| crystal | space group | case | functional | remark | result |
|---|---|---|---|---|---|
| Ag₅HgSn₂ | Pm | Cd substituting for Sn (CdSn) (site 1 of 2), 1 in every 8 substituted | r²SCAN | - | density of states within about 0.4 eV of the Fermi energy 0.243 states/eV per atom |
| Hf₂CSi | Pmc2₁ | - | r²SCAN+D3(BJ) | - | density of states within about 0.4 eV of the Fermi energy 0.244 states/eV per atom |
| Si₆C₅Ge | Pmm2 | neutral native Ge interstitial (Geᵢ), 48-atom simulation cell | r²SCAN+rVV10 | - | density of states within about 0.4 eV of the Fermi energy 0.085 states/eV per atom |
| CsSi | Cmcm | neutral B interstitial, 36-atom cell | optB88-vdW | doubtful | density of states within about 0.4 eV of the Fermi energy 0.441 states/eV per atom |
| Heusler LiAg2In | Fm-3m | neutral Li vacancy, 32-atom cell | GGA-PBEsol | doubtful | density of states within about 0.4 eV of the Fermi energy 0.302 states/eV per atom |
| Ir2PtNiSi4 | Pm | - | r²SCAN | - | density of states within about 0.4 eV of the Fermi energy 0.219 states/eV per atom |
| NiRuAl₂ | P4/mmm | - | r²SCAN | - | density of states within about 0.4 eV of the Fermi energy 0.240 states/eV per atom; maximum zone-centre vibrational frequency of the computational cell 412.2 cm-1 |
| MnFeNi6 | Fm-3m | - | r²SCAN | - | density of states within about 0.4 eV of the Fermi energy 0.524 states/eV per atom; near-EF spin polarization -41.29 %; largest single-site spin moment (m_max) 3.518 Bohr magnetons |
| AlB2-type VB2 | P6/mmm | Fe substituting for V, 1 in 8 | PBE+rVV10L | - | density of states within about 0.4 eV of the Fermi energy 0.431 states/eV per atom; near-EF spin polarization 4.02 %; M_tot per cell 2.585 Bohr magnetons; largest single-site spin moment (m_max) 1.850 Bohr magnetons |
| TaMo₃N₄ | P6̄m2 | neutral Mo vacancy defect (VMo) (site 1 of 2), 32-atom simulation cell | GGA-PBEsol | - | density of states within about 0.4 eV of the Fermi energy 0.330 states/eV per atom |
| MoRh | R3̄m | neutral Rh-on-Mo antisite (RhMo), -1% equibiaxial strain in (0001) ∥ cubic {111}, supercell size: 32 atoms | r²SCAN | - | density of states within about 0.4 eV of the Fermi energy 0.920 states/eV per atom |
| Cu | Fm-3m | - | GGA-PBE | - | density of states within about 0.4 eV of the Fermi energy 0.328 states/eV per atom |
| Ti3Ta2Ru5 | P2/m | - | BLYP | - | density of states within about 0.4 eV of the Fermi energy 1.081 states/eV per atom |
| MnFe2Pd2Ni7 | Pm | Al substituting for Ni (site 5 of 7), 7.14% Al | GGA-PBE | - | density of states within about 0.4 eV of the Fermi energy 0.829 states/eV per atom; near-EF spin polarization -44.27 %; M_tot per cell 27.59 Bohr magnetons; largest single-site spin moment (m_max) 3.533 Bohr magnetons |
| Si₇C | P4̄3m | - | r²SCAN | - | density of states within about 0.4 eV of the Fermi energy 0.054 states/eV per atom; maximum zone-centre vibrational frequency of the computational cell 590.0 cm-1; mixing energy relative to C and Si in the Fd3̄m structure 172.0 meV per atom |
| osbornite (titanium nitride) | - | - | PBE+D2 | - | density of states within about 0.4 eV of the Fermi energy 0.398 states/eV per atom |
| ordered NbAs₀.₅P₀.₅ | Cm | neutral As vacancy defect (VAs) (site 2 of 3), 36-atom simulation cell | r²SCAN | - | density of states within about 0.4 eV of the Fermi energy 0.356 states/eV per atom |
| Zr₄Al₃ | Cmmm | neutral Zr vacancy defect (VZr) (8-fold site), 28-atom simulation cell | LDA | - | density of states within about 0.4 eV of the Fermi energy 0.702 states/eV per atom |
| VBC | P6̄m2 | - | LDA | - | density of states within about 0.4 eV of the Fermi energy 0.640 states/eV per atom |
| Pd₆AlBBi | P6̄ | - | GGA-PBEsol | - | density of states within about 0.4 eV of the Fermi energy 0.353 states/eV per atom |
| TaMoS2Se2 | P-6m2 | Bi substituting for Ta, 1 in 4 | optB88-vdW | - | density of states within about 0.4 eV of the Fermi energy 0.245 states/eV per atom |
| AuCu3 | P-6m2 | - | SCAN | - | density of states within about 0.4 eV of the Fermi energy 0.301 states/eV per atom |
| HfReSi | P31m | - | r²SCAN | - | density of states within about 0.4 eV of the Fermi energy 0.253 states/eV per atom |
| Y₃ScB₈ | P6/mmm | - | r²SCAN | - | density of states within about 0.4 eV of the Fermi energy 0.292 states/eV per atom; E_mix (ref. YB₂ and ScB₂, both P6/mmm) 20.55 meV per atom |